ScInAlN3 (P3m1), (11-20) surface, 7.8 Å film by DFT-PBEsol -> EA 3.9 eV
C$_{2}$K$_{2}$Pt (P$\bar{3}$m1, No. 164), (11$\bar{2}$0) surface, 10.2 Å thick film by vdW-DF-C09 -> EA 1.3 eV
AlSb (F-43m), (110) surface, 13.1 Å film by HSEsol -> EA 4.1 eV; vs observed: electron affinity 3.65 eV (single crystal, (110) face, photoelectric threshold minus gap)
lonsdaleite-type Sn, (0001) surface, 3.8 Å slab, dangling bonds saturated with H by DFT-PBEsol -> EA 4.2 eV
ordered GeS$_{0.5}$Se$_{0.5}$ (Pmc2$_{1}$, No. 26), ultrathin sheet, 3L by DFT-PBE (remark: doubtful) -> EA 3.5 eV
Al2PAs (P3m1), (11-20) surface, 9.9 Å film by PBE+D3(BJ) -> EA 3.9 eV
BiSSbTe$_{2}$ (R3m, No. 160), ultrathin sheet, 2L by PBE+D3(BJ) (remark: doubtful) -> EA 4.0 eV
Al$_{2}$As$_{5}$Ga$_{2}$In (R3m, No. 160), (11$\bar{2}$0) surface, 8.1 Å thick film by revPBE -> EA 3.8 eV
3R-MoSe$_{2}$, ultrathin sheet, 4L by PBE+D3(BJ) (remark: doubtful) -> EA 3.9 eV
GaInSSe (Cm, No. 8), ultrathin sheet, 1 layer thick by vdW-DF2 (remark: doubtful) -> EA 4.4 eV
BiSbSeTe$_{2}$ (C2/m, No. 12), ultrathin sheet, 3L by r2SCAN+rVV10 -> EA 4.5 eV
scheelite-type NaO$_{4}$Re, (001) surface, 11.5 Å thick film by optB88-vdW -> EA 4.8 eV